DFT results

We ran DFT-r2SCAN on an O atom (bonded to 3 In and 1 Ga; 2.69 Å from the defect) at interstitial H (charge -1; as H on metal; nearest metals Ga at 1.7 Å, Zn at 1.8 Å, Zn at 2.6 Å, In at 3.0 Å and Ga at 3.1 Å) in InGaZnO4 quenched into the amorphous state at 270 K ps⁻¹ (remark: not checked against measurements; a learned potential made the glass; usually not the lowest form at this charge; without the cell's charged background, about 0.2 eV higher per unit of positive charge; with the core hole its sign may differ) and found that its initial-state O 1s core-level binding energy shift relative to the O average in the defect-free film is 0.02 eV and its initial-state oxygen 1s core-electron binding energy minus that of the same atom without the defect is -0.19 eV.
When an O atom (bonded to 1 In and 3 Zn; 3.38 Å from the defect) at an O vacancy (charge 0; the missing O was bonded to 2 In, 1 Ga and 1 Zn; nearest metals Ga at 1.6 Å, In at 1.8 Å, Zn at 2.3 Å, In at 2.7 Å and In at 3.5 Å) in amorphous InGaZnO_x (In/Ga/Zn molar ratio 5/1/6) is calculated with DFT-r2SCAN (remark: not checked against measurements; a learned potential made the glass; with the core hole its sign may differ), the initial-state O 1s core-level binding energy shift relative to the O average in the defect-free film is 0.13 eV and the initial-state oxygen 1s core-electron binding energy minus that of the same atom without the defect is 0.14 eV.
When an O atom (bonded to 2 Ga and 1 Zn; 2.90 Å from the defect) at an O vacancy (charge 0; the missing O was bonded to 2 In and 2 Zn; nearest metals Zn at 1.6 Å, Zn at 1.9 Å, In at 2.1 Å, In at 2.5 Å and Ga at 3.4 Å) in amorphous InGaZnO_x (In/Ga/Zn molar ratio 2/1/1) is calculated with DFT-r2SCAN (remark: not checked against measurements; a learned potential made the glass; with the core hole its sign may differ), the initial-state O 1s core-level binding energy shift relative to the O average in the defect-free film is 0.11 eV and the initial-state oxygen 1s core-electron binding energy minus that of the same atom without the defect is 0.04 eV.
We ran DFT-r2SCAN on an O atom (bonded to 1 In and 2 Ga; 3.16 Å from the defect) at an O vacancy holding two H (charge 0; as two H on metals; the missing O was bonded to 2 In and 2 Ga; nearest metals Ga at 1.7 Å, Ga at 2.2 Å, In at 2.4 Å, In at 2.4 Å and Zn at 3.6 Å) in amorphous InGaZnO_x (In/Ga/Zn molar ratio 4/2/3) (remark: not checked against measurements; a learned potential made the glass; with the core hole its sign may differ) and found that its initial-state O 1s core-level binding energy shift relative to the O average in the defect-free film is 0.65 eV and its initial-state oxygen 1s core-electron binding energy minus that of the same atom without the defect is 0.15 eV.